Simulation summary

We ran DFT (r2SCAN) on Na8EuSn6 (space group P21/m) and found that its magnitude of the Eu spin magnetic moment with spin-orbit coupling is 6.86 μB.
When Y₂AgGe₃ (space group Fmmm, no. 69) is calculated with DFT (r2SCAN), the real part of the relative permittivity at 633 nm is 5.0 and the ε_2 at 633 nm is 24.
We ran DFT (r2SCAN) on CaMgSi₂O₆ (space group C2/c, no. 15) and found that its mean Bader atomic volume of calcium is 11.5 Å³, its mean Bader atomic volume of magnesium is 5.5 Å³, its mean Bader atomic volume of silicon is 2.8 Å³ and its mean Bader atomic volume of oxygen is 17.0 Å³.
We ran DFT (r2SCAN) on Zr2TiAg2 (space group Cmmm) and found that its 4d-projected electron count per Zr site in the occupied bands is 3.3, its normalized first moment of the occupied Zr 4d projected density of states about E_F is -1.37 eV, its 3d-projected electron count per Ti site in the occupied bands is 2.8, its normalized first moment of the occupied Ti 3d projected density of states about E_F is -1.14 eV, its 4d-projected electron count per Ag site in the occupied bands is 9.8 and its normalized first moment of the occupied Ag 4d projected density of states about E_F is -4.87 eV.